Computed values

[transition-state theory on HSE06-D3(BJ)//r2SCAN+rVV10] amorphous HfO2 with 6.7 F per nm², reaction MoF6 → MoF5* + F* (with one of the surface's O pulled off it and onto the Mo in the product's settled form), 1.19 nm² cell, gas at 10 Pa (remark: r2SCAN+rVV10 missed its lab check on sticking probabilities; includes a rearrangement of the surface; one patch of a glass that a learned potential made; the product can fall back, so it assumes a further step that takes 1 s; the slab has a lower form): log10 of the net rate per site in s⁻¹, ignoring competing reactions (150 °C) = 4.2, log10 of the net rate per site in s⁻¹, ignoring competing reactions (250 °C) = 4.2, log10 of the net rate per site in s⁻¹, ignoring competing reactions (350 °C) = 4.2, log10 of the net rate per site in s⁻¹, ignoring competing reactions (450 °C) = 3.9
[r2SCAN with spin–orbit coupling] A15 Mo3Ge [Pm-3n] (remark: not checked against measurements): squared Drude plasma energy = 32.8 eV²
[r2SCAN] a-In–Ga–Zn–O with cation ratio In:Ga:Zn = 2:1:1, Zn atom (bonded to 4 O; to 5 O without the defect; 2.57 Å from the defect) at an O vacancy holding one H (charge -1; as H on metal; the missing O was bonded to 1 Ga and 2 Zn; nearest metals Zn at 1.6 Å, Ga at 1.6 Å, Zn at 2.2 Å, Zn at 2.6 Å and In at 3.3 Å) (remark: such values missed their lab check; a learned potential made the glass; the structure isn't a minimum in HSE06; it may ionize in a larger cell; metals trap two of the electrons, and in HSE06 such forms are almost never as stable as charge +1): quadrupole coupling C_Q of ⁶⁷Zn = -20.4 MHz, field-gradient asymmetry η = 0.51
[scalar-relativistic PBE0] an isolated pair of neutral Ge and Cd atoms, lowest electronic state found, relative to the separate atoms (remark: not checked against measurements): interaction energy (0.3 Å apart) = 9446.7 eV, interaction energy (0.4 Å apart) = 4445.9 eV, interaction energy (0.45 Å apart) = 3179.2 eV, interaction energy (0.5 Å apart) = 2259.6 eV, interaction energy (0.6 Å apart) = 1220.8 eV, interaction energy (0.7 Å apart) = 718.8 eV